Calculated properties

Zn2CdC3N6 in C2/m, no. 12
functional: RPA@r2SCAN
enthalpy of formation: 0.03 eV per atom

Hf4InC2Se in P-6m2
functional: r2SCAN+rVV10
enthalpy of formation: -1.12 eV per atom

Na2MgZrS4 in P2/m, no. 10
functional: r²SCAN
enthalpy of formation: -1.72 eV per atom

OsGaAl in I4mm, no. 107
functional: GGA-PBEsol
enthalpy of formation: -0.39 eV per atom

MgSnP2 in I-42d, no. 122
functional: LDA
enthalpy of formation: -0.31 eV per atom

V3Ag4 in P6/mmm
functional: GGA-PBEsol
enthalpy of formation: 0.27 eV per atom

Cs2SnCd2Te4 in C2/m, no. 12
functional: r²SCAN
enthalpy of formation: -0.80 eV per atom

La2O in P63mc
functional: optB86b-vdW
remark: doubtful: it includes the strain energy of another functional's geometry
enthalpy of formation: -1.86 eV per atom

TiZnB in P-3m1, no. 164
functional: r²SCAN
enthalpy of formation: -0.58 eV per atom

Ni2AuGa in P4/mmm, no. 123
functional: r2SCAN+rVV10
enthalpy of formation: -0.21 eV per atom

CsRbLiSb in P21/m
functional: SCAN+rVV10
enthalpy of formation: -0.57 eV per atom

BaAg2SiTeS2Se in Cm, no. 8
functional: SevenNet-0 (machine-learned potential)
enthalpy of formation: -0.80 eV per atom

Ba2Fe2OS2F2 in I4/mmm, no. 139
functional: HSE
enthalpy of formation: -2.42 eV per atom

AgCu2Al in P4/mmm, no. 123
functional: MS-B86bl
enthalpy of formation: -0.13 eV per atom

LaMg2Cu2 in I4/mmm, no. 139
functional: optB88-vdW
enthalpy of formation: -0.17 eV per atom

Zr4AlSn in I422, no. 97
functional: LDA
remark: doubtful: it includes the strain energy of another functional's geometry
enthalpy of formation: -0.41 eV per atom